Computed values

interstitial O at the 180° domain wall on (010) in polar orthorhombic (Pca21) Hf0.5Zr0.5O2, tetragonal pattern continued through the wall, zero offset of the polar layers, cation order of alternating c planes, one defect (q = -2) per 53 Å² of wall, located at (0, 0, 0.5) in the cell of the nonpolar parent by r²SCAN+rVV10 (remark: not checked against measurements; the defect partly reverses its neighbours; the defect changes its form as the wall passes; a layer can be half reversed, so the wall's places are only nominal; the extra O can hold its layer partly reversed; the wall slides freely from some places; the wall is held partway through a step, so it depends on the defects' spacing; uncorrected for its images' field, which can attract the wall) → binding energy to the wall (positive if they attract) 0.088 eV
clean C54 TiSi2(001) surface, C atom (bonded to 3 H and C) of intact adsorbed EtSH, areal coverage of 0.64 per square nanometer by PBEsol ΔSCF on r²SCAN+rVV10 geometries (remark: its lab check passed, but had no case like this; the thin slab distorts; the surface is metastable, as it has a lower form; the hole is probably overscreened in this small cell; a charge-transfer final state, so the main line may lie higher) → core-level C 1s binding energy (from the Fermi level, calibrated to one measured line) 286.16 eV
bcc Mo(110) under a thin melt-quenched SiO2 layer, layer of 40 atoms per nm², mean of 2 samples, 112 Å² surface cell by r²SCAN (remark: a learned potential made the layer) → mean Mo-O bond length between added atoms and the substrate 2.20 Å, mean Mo-Si bond length between added atoms and the substrate 2.73 Å
an N dangling bond (backed by two Si) near the interface of nitrided SiO2 on Si(001), 2.0 Å into the amorphous SiO2 from interface 2, Fermi level at the VBM of Si, against H2 molecules by HSE (remark: one site in one model; not checked against measurements) → formation energy from the H-passivated site (charge 0) 2.91 eV, formation energy from the H-passivated site (charge -1) 2.67 eV
ZrCl4 on the aminated (001) surface of monoclinic HfO2, carrying 3.8 bridging NH2 and 3.8 bridging OH groups per nm², molecular adsorption, coverage 0.95 nm⁻² by RPBE-D3//r²SCAN+rVV10 (remark: not checked against measurements; the surface is metastable, as it has a lower form) → adsorption energy (negative if bound) -1.81 eV
α-cristobalite SiO2(101) surface with 4.9 single silanol groups per nm², O atom (in C4H9AlO; bonded to C and Al; accepting an H bond from O) of the adsorbed product of the step O-AlMe(OiPr)* + H → O-AlMe(OCMe2)* + H2 (earlier: AlMe2(OiPr) monomer binds at O-H and loses Me as CH4), areal coverage of 0.61 per square nanometer by r²SCAN ΔSCF on r²SCAN+rVV10 geometries (remark: not checked against measurements; the product may have lower forms) → core-level O 1s binding-energy shift (relative to O bonded to C and Al in gaseous AlMe2(OiPr)) 0.27 eV, initial-state part of the O 1s shift (relative to O bonded to C and Al in gaseous AlMe2(OiPr)) 0.88 eV, final-state (screening) part of the O 1s shift (relative to O bonded to C and Al in gaseous AlMe2(OiPr)) -0.61 eV
amorphous 5:1:3 indium-gallium-zinc oxide, O atom (bonded to 3 In and 1 Zn; 2.50 Å from the defect) at an O vacancy holding two H (charge 0; as two H on metals; the missing O was bonded to 3 In and 1 Ga; nearest metals Ga at 1.9 Å, In at 2.3 Å, In at 2.3 Å, In at 2.4 Å and In at 3.5 Å) by LAK on r²SCAN geometries (remark: such values missed their lab check; a learned potential made the glass) → quadrupole coupling C_Q of ¹⁷O 3.80 MHz
reaction Ru(CH2CHCHCH2)(CO)3(g) + 9/16 chd(g) → Ru(s) + 15/16 C6H6(g) + 13/16 CH2CHCHCH2(g) + 3/2 CO2(g), chd: 1,3-cyclohexadiene by optB88-vdW//rev-vdW-DF2 (remark: this method missed its lab check, putting depositions too far uphill) → electronic reaction energy -1.06 eV, reaction free energy with each gas at 1 bar (200 °C) -2.02 eV, reaction free energy with each gas at 1 bar (300 °C) -2.21 eV, reaction free energy with each gas at 1 bar (400 °C) -2.40 eV
amorphous 1:1:4 indium-gallium-zinc oxide, O atom (bonded to 1 In and 3 Zn at 1.90 to 2.46 Å), no defects, quench #1 by r²SCAN (remark: such values missed their lab check; a learned potential made the glass) → quadrupole coupling C_Q of ¹⁷O 2.38 MHz, field-gradient asymmetry η 0.55
Mo(110) (clean surface), reaction MoCl5 → MoCl4* + Cl* at a full inhibitor layer of 1-hexyne (bound by BuCCH → C6H9* + ½ H2; 5.9 per nm²), less one molecule per cell,, 1.54 nm² surface unit cell by optB88-vdW//r²SCAN+rVV10 (remark: not checked against measurements; other bonds change too; the inhibitors move aside, over an unknown barrier) → reaction energy (from the separated reactants to the adsorbed products) -1.77 eV
W at the Σ5 (310)[001] symmetric tilt grain boundary in fcc Rh, areal solute density 1.09 atoms/nm² by RPBE (remark: the same calculation in r2SCAN missed its lab check) → segregation energy from its most stable site in bulk Rh (negative if bound) (most stable site) -0.20 eV
GaN, Sb-on-N substitution (SbN), charge +2, spin 1, about C1 symmetry, nucleus: Ga with 3 N at 1.91 Å and 1 Sb at 2.55 Å, 2.55 Å from the atom with the most spin by HSE (remark: the ground state is unsure; the isotropic part lacks core polarization) → isotropic ⁶⁹Ga hyperfine coupling a -89.9 MHz, axial ⁶⁹Ga hyperfine coupling b (A∥ = a + 2b) 13.1 MHz
zinc-blende SiGe (space group F-43m), Cu on Si's site, an ordered alloy, charge -2, spin 1/2, about Cs symmetry, nucleus: Cu with 4 Ge at 2.32 to 2.36 Å, part of the defect, 2.36 Å from the atom with the most spin by HSE (remark: transition-metal guests' couplings missed their lab check; much of the isotropic part may be the PAW potential's error; the orbital term is left out, and may be large) → isotropic ⁶³Cu hyperfine coupling a -48.5 MHz
krypton–niobium neutral-atom pair in isolation, lowest electronic state found, classical scattering, repulsive part of the potential, vs. center-of-mass energy by scalar-relativistic LDA (remark: not checked against measurements) → momentum-transfer cross section (at 100 eV) 4.90 Å², momentum-transfer cross section (at 300 eV) 3.02 Å², momentum-transfer cross section (at 1000 eV) 1.59 Å², momentum-transfer cross section (at 3000 eV) 0.832 Å²
dicobalt hexacarbonyl tert-butylacetylene adsorbed on bare W(110), molecular adsorption, coverage 0.67 nm⁻² by r²SCAN+rVV10 (remark: partly dissociated, with a bond stretched by over 18%) → net Bader charge on the adsorbate -4.98 e, work function change on adsorption -0.06 eV
gas-phase insertion TiCpCl3 + SiH2 → Ti(SiH2Cl)CpCl2 by ωB97X-D3(BJ) → Ti-Cl distance (broken bond, in the product) 3.80 Å, Ti-Cl Mayer bond order (broken bond, in the product) 0.03, Ti-Si distance (new bond in the product) 2.50 Å, Ti-Si Mayer bond order (new bond in the product) 0.89, Si-Cl distance (new bond in the product) 2.08 Å, Si-Cl Mayer bond order (new bond in the product) 1.06